Simulation summary

With PBEsol, we obtain for TiTaNi2Si2 [Amm2, #38] a lowest Γ-point phonon frequency excluding acoustic modes (imaginary reported as negative) of 111.5 cm⁻¹.